Computed values

O-site C in α-quartz silica (space group P3221) (charge 0, spin 1, about C1 symmetry, nucleus: O with 2 Si at 1.61 Å, 3.3 Å from the atom with the most spin) was studied in PBEsol on HSE06 geometries, where its isotropic ¹⁷O hyperfine coupling a equals -2.83 MHz, its axial ¹⁷O hyperfine coupling b (A∥ = a + 2b) equals -0.84 MHz, its quadrupole coupling eQVzz/h of ¹⁷O equals -5.17 MHz and its net spin on the atom (in its Voronoi cell) equals 0.014 electrons.